Simulation summary

Formula, Case, Theory, Remark, Result
RuO4 adsorbed on amorphous SiO2 with 2.1 OSiMe3 and 2.1 OH per nm², "coverage 0.69 per nm², intact", ωB97M-V//r2SCAN+rVV10, "not checked against measurements; distant slab atoms move, so it may depend on the cell's size; one small patch, and a learned potential made the glass; the surface is metastable, as it has a lower form; at best metastable, as a reacted form is lower in r2SCAN+rVV10", ΔE_ads (negative means binding) -0.54 eV
polar dissociation of an isolated RuO2H molecule to RuO2⁺ and H⁻ by electron impact, -, B2GP-PLYP-D3(BJ)//ωB97X-D3(BJ), not checked against measurements, thermodynamic threshold (T = 0 K) 12.22 eV
Hf-substituted Al(111) (one host atom replaced in the top layer), -, BEEF-vdW on rescaled rev-vdW-DF2 geometries, the same calculation in rev-vdW-DF2 missed its lab check on pure metals, E_f(Hf_Al) with respect to solid Hf and Al -0.53 eV; E_segr from a like site at 4.7 Å depth to this site (negative if exothermic) 0.56 eV
cubic yttrium(III) oxide, "Li_Y, on the 8a site with 6 O neighbours at a mean 2.28 Å", HSE06 hybrid DFT, the host's gap may be too narrow, (2+/1+) defect level above the top of the valence band 1.14 eV; (2+/1+) defect level below the bottom of the conduction band 4.52 eV